Compound; Space group; Theory; Remark; ΔH_mix relative to HfTaSeTe3 (Pm) and HfTaSeS3 (Pm) [meV per atom]
monoclinic Hf2Ta2Se2Te5S; Cm; r2SCAN; doubtful: it includes the strain energy of another functional's geometry; -2.081
HfTaSeTeS2; Pm; rev-vdW-DF2; doubtful: it includes the strain energy of another functional's geometry; 13.73